Simulation summary

* tetragonal Zn5AuCu2 in I4/mmm: MACE-MPA-0 (machine-learned potential) (remark: without LO-TO splitting) highest zone-center phonon frequency 197 cm⁻¹
* trigonal CV2 in P-3m1, sheared by +1.8% between the [0001] and [1-100] axes: GFN1-xTB (tight binding) (remark: without LO-TO splitting) highest zone-center phonon frequency 426 cm⁻¹
* monoclinic GeSiCSn in Cc, under 5 GPa: DFT (PBEsol) (remark: without LO-TO splitting) highest zone-center phonon frequency 791 cm⁻¹
* hexagonal Zr2Zn2GaGe in P-6m2: PET-OMAD-S (machine-learned potential) (remark: without LO-TO splitting) highest zone-center phonon frequency 266 cm⁻¹